Computed values

Task: estimate the HSE06 on r2SCAN+rVV10 geometries result for a bilayer of GaSe-type GaInSe2 (Se-In-Ga-Se from the bottom) on SnSe2 in AbC BaaB stacking (registry given bottom first, anions in caps, strained to a shared lattice constant a) (remark: not checked against measurements).
Answer: valence band maximum relative to the vacuum above (at 0.25 of the way from Γ to K) -6.172 eV, share of the valence band maximum on layer 1 from the bottom 21 %, share of the valence band maximum on layer 2 from the bottom 79 %, conduction band minimum relative to the vacuum above (at M) -4.862 eV, share of the conduction band minimum on layer 1 from the bottom 98 % and share of the conduction band minimum on layer 2 from the bottom 2 %

Task: estimate the optB86b-vdW result for a bilayer of GaSe-type GaInS2 (S-In-Ga-S from the bottom) on ZrS2 in AbC BaaB stacking (registry given bottom first, anions in caps, strained to a shared lattice constant a) (remark: not checked against measurements).
Answer: valence band maximum relative to the vacuum above -6.203 eV and conduction band minimum relative to the vacuum above -5.076 eV

Task: estimate the PBEsol with spin-orbit coupling result for single-layer α-In2Se3-structured Ga2Se2Te with atomic planes Se/Ga/Se/Ga/Te from the bottom up (relaxed from polar initial positions, fourfold metal on the lower side, sixfold on the upper) (remark: not checked against measurements; rough, as the gap is nearly or fully closed).
Answer: valence band maximum relative to the vacuum above (at 0.07 of the way from Γ to K) -4.805 eV and conduction band minimum relative to the vacuum above (at 0.96 of the way from Γ to M) -4.787 eV

Q: What does r2SCAN+rVV10 give for an α-In2Se3-type monolayer of Al2SSe2 (Se-Al-S-Al-Se from the bottom) (relaxed from polar initial positions, fourfold metal on the lower side, sixfold on the upper) (remark: not checked against measurements)?
A: The valence band maximum relative to the vacuum above (at Γ) is -6.855 eV and the conduction band minimum relative to the vacuum above (at M) is -4.807 eV.

Q: What does HSE06 on r2SCAN+rVV10 geometries give for a bilayer of GaSe-type Ga2SeTe (Se-Ga-Ga-Te from the bottom) in AbbA CaaC stacking (stacking order: bottom → top, anions: uppercase) (remark: not checked against measurements)?
A: The valence band maximum relative to the vacuum above (at Γ) is -5.241 eV, the share of the valence band maximum on layer 1 from the bottom is 100 %, the share of the valence band maximum on layer 2 from the bottom is 0.00 %, the conduction band minimum relative to the vacuum above (at Γ) is -3.545 eV, the share of the conduction band minimum on layer 1 from the bottom is 19 % and the share of the conduction band minimum on layer 2 from the bottom is 81 %.

Q: What does rev-vdW-DF2 give for a 3-layer stack of α-In2Se3-type Ga2Se3 (fourfold side down) in AbBcA BcCaB CaAbC stacking (stacking order: bottom → top, anions: uppercase) (remark: not checked against measurements; rough, as the gap is nearly or fully closed)?
A: The valence band maximum relative to the vacuum above is -6.182 eV and the conduction band minimum relative to the vacuum above is -6.330 eV.

Q: What does rev-vdW-DF2 with spin-orbit coupling give for a bilayer of ZrSSe (Se-Zr-S from the bottom) on SnS2 in AbC BaC stacking (sites lettered from the bottom, anions in capitals, strained to a common lattice) (remark: not checked against measurements)?
A: The valence band maximum relative to the vacuum above (at Γ) is -5.865 eV, the share of the valence band maximum on layer 1 from the bottom is 0.00 %, the share of the valence band maximum on layer 2 from the bottom is 100 %, the conduction band minimum relative to the vacuum above (at M) is -5.516 eV, the share of the conduction band minimum on layer 1 from the bottom is 98 % and the share of the conduction band minimum on layer 2 from the bottom is 2 %.

Task: estimate the HSE06 on r2SCAN+rVV10 geometries result for a bilayer of SnSSe (S-Sn-Se from the bottom) on SnS2 in AbC AbC stacking (sites lettered from the bottom, anions in capitals, strained to a common lattice) (remark: not checked against measurements).
Answer: valence band maximum relative to the vacuum above (at Γ) -6.448 eV, share of the valence band maximum on layer 1 from the bottom 0.00 %, share of the valence band maximum on layer 2 from the bottom 100 %, conduction band minimum relative to the vacuum above (at M) -4.810 eV, share of the conduction band minimum on layer 1 from the bottom 18 % and share of the conduction band minimum on layer 2 from the bottom 82 %

Q: What does rev-vdW-DF2 give for a bilayer of ZrSSe (S-Zr-Se from the bottom) in AbC AcB stacking (stacking order: bottom → top, anions: uppercase) (remark: not checked against measurements)?
A: The valence band maximum relative to the vacuum above is -5.978 eV and the conduction band minimum relative to the vacuum above is -5.393 eV.

Q: What does HSE06 on r2SCAN+rVV10 geometries give for a parallel bilayer of CaI2 in AbC BcA stacking (sites lettered from the bottom, anions in capitals) (remark: not checked against measurements)?
A: The valence band maximum relative to the vacuum above (at Γ) is -7.354 eV, the share of the valence band maximum on layer 1 from the bottom is 50 %, the share of the valence band maximum on layer 2 from the bottom is 50 %, the conduction band minimum relative to the vacuum above (at M) is -2.502 eV, the share of the conduction band minimum on layer 1 from the bottom is 50 % and the share of the conduction band minimum on layer 2 from the bottom is 50 %.

Q: What does DFT-LDA give for a bilayer of SnSSe (Se-Sn-S from the bottom) on PtSe2 in AbC AcB stacking (sites lettered from the bottom, anions in capitals, strained to a common lattice) (remark: not checked against measurements; rough, as the gap is nearly or fully closed)?
A: The valence band maximum relative to the vacuum above is -5.685 eV and the conduction band minimum relative to the vacuum above is -5.632 eV.

Task: estimate the r2SCAN+rVV10 result for single-layer CuYP2Se6 with the CuInP2S6 structure (relaxed from polar initial geometry, dipole pointing upward) (remark: not checked against measurements; another form is lower than the polar one).
Answer: valence band maximum relative to the vacuum above (at Γ) -5.770 eV and conduction band minimum relative to the vacuum above (at K) -4.074 eV